DFT results

When the Ca2CdSb2(100) surface [No. 62] (t_film = 10.7 Å) is calculated with DFT-r2SCAN, the specific surface energy is 0.4 J/m^2.
We ran TM on the Ag2Al(010) surface [No. 11] (t_film = 6.0 Å) (remark: doubtful: it includes the strain energy of another functional's geometry) and found that its specific surface energy is 1.4 J/m^2.
When the Ba2AuN2(010) surface [No. 15] (t_film = 8.5 Å) is calculated with PET-OMat-S (machine-learned potential), the specific surface energy is 0.4 J/m^2.
We ran DFT-HSE06 on the Ni3Sb2As2(010) surface [No. 14] (t_film = 9.5 Å) (remark: doubtful: it includes the strain energy of another functional's geometry) and found that its specific surface energy is 0.8 J/m^2.
We ran DFT-HSE06 on the CrNiP(001) surface [No. 62] (t_film = 10.0 Å) (remark: not the ground state; doubtful: it includes the strain energy of another functional's geometry) and found that its specific surface energy is 1.8 J/m^2.
When the Ta3Mo(100) surface [No. 129] (t_film = 9.7 Å) is calculated with MACE-MPA-0 (machine-learned potential), the specific surface energy is 2.9 J/m^2.
We ran BEEF-vdW on the BeZnS2(010) surface [No. 8] (t_film = 3.6 Å) (remark: doubtful: it includes the strain energy of another functional's geometry) and found that its specific surface energy is 0.4 J/m^2.
We ran DFT-HSE06 on the (100) surface of Pb4SnS5 [I4/m] (9.3 Å film) (remark: doubtful: the cells may differ in a second way, such as a distortion that only some of them made, so their differences needn't come from the stated change) and found that its specific surface energy is 0.2 J/m^2.
We ran DFT-PBEsol on the Nb5VW4(101) surface [No. 123] (t_film = 9.4 Å) and found that its specific surface energy is 3.4 J/m^2.
We ran r2SCAN+rVV10 on the MgAg2Cu(100) surface [No. 119] (t_film = 9.8 Å) and found that its specific surface energy is 1.3 J/m^2.
We ran DFT-HSE06 on the (111) facet of TaH2 (tantalum dihydride) [No. 225] (t_film = 20.8 Å) (remark: doubtful: it includes the strain energy of another functional's geometry) and found that its specific surface energy is 1.0 J/m^2.
We ran HSE03 on the ZrRh3Zn2(10-10) surface [No. 164] (t_film = 3.8 Å) (remark: doubtful: it includes the strain energy of another functional's geometry) and found that its specific surface energy is 2.0 J/m^2.
When the (100) surface of TaNi2Al5 [I4/mmm] (3.9 Å film) is calculated with SG4 (remark: doubtful: it includes the strain energy of another functional's geometry), the specific surface energy is 2.1 J/m^2.
We ran BEEF-vdW on the (100) surface of BaAgSn [P4/nmm] (12.2 Å film) (remark: doubtful: it includes the strain energy of another functional's geometry) and found that its specific surface energy is 0.5 J/m^2.
When the Pt3Zn2(10-11) surface [No. 166] (t_film = 7.3 Å) is calculated with SevenNet-l3i5 (machine-learned potential), the specific surface energy is 1.5 J/m^2.
We ran EAM (force field) on the (001) surface of Ta6WMo5 [Immm] (6.8 Å film) and found that its specific surface energy is 2.1 J/m^2.
When the (10-11) surface of CaZn2Bi2 [P-3m1] (10.4 Å film) is calculated with vdW-DF3-opt2 (remark: doubtful: it includes the strain energy of another functional's geometry), the specific surface energy is 0.4 J/m^2.
We ran HSE12s on the (010) facet of scrutinyite (lead dioxide) (t_film = 14.8 Å) (remark: doubtful: it includes the strain energy of another functional's geometry) and found that its specific surface energy is 1.0 J/m^2.
We ran DFT-PBEsol on the Pd3Te2(010) surface [No. 72] (t_film = 21.9 Å) and found that its specific surface energy is 0.5 J/m^2.
When the (110) surface of LiTl [Pm-3m] (21.7 Å film) is calculated with DFT-HSE06 (remark: doubtful: it includes the strain energy of another functional's geometry), the specific surface energy is 0.6 J/m^2.
We ran r2SCAN+SOC on the Y3Au2Ga(110) surface [No. 123] (t_film = 5.0 Å) (remark: doubtful: it includes the strain energy of another functional's geometry) and found that its specific surface energy is 1.1 J/m^2.
When the In4GeS3(100) surface [No. 139] (t_film = 11.2 Å) is calculated with DFT-r2SCAN, the specific surface energy is 0.3 J/m^2.
We ran DFT-r2SCAN on the (11-20) surface of BaPtZnIn [R3m] (6.7 Å film) and found that its specific surface energy is 0.7 J/m^2.
When the Co3Ni2(11-20) surface [No. 166] (t_film = 4.9 Å) is calculated with MEAM (force field), the specific surface energy is 2.0 J/m^2.